First-principles data

Task: estimate the PET-OMat-S+D3(BJ) (machine-learned potential) result for TiSnO4 (space group Cmmm, #65).
Answer: average volume per atom 11.5 Å3/atom

Task: estimate the WC result for SnSi3 (space group P-4m2, #115) (remark: doubtful: the gap is so narrow that the bands may be crossed or inverted).
Answer: theoretical electronic band gap 0.12 eV

Q: What does DFT (LDA) give for NbZn2Ga (space group P4/mmm, #123) (remark: doubtful: it includes the strain energy of another functional's geometry)?
A: The formation enthalpy is -0.30 eV/atom.

Q: What does DFT-PBEsol give for Cu2ZnHfS4 (space group I-42m, #121) (biaxial ε_∥ = +0.8%, (001) plane)?
A: The theoretical electronic band gap is 1.21 eV.